| crystal | system | functional | remark | segregation energy from a substitutional site in bulk Mo (negative if bound) (most stable site) [eV] |
|---|---|---|---|---|
| In at the bcc Mo Σ13 (431)[-111] symmetric tilt boundary | 1.01 nm² per solute atom | RPBE | the same calculation in r2SCAN missed its lab check | -0.80 |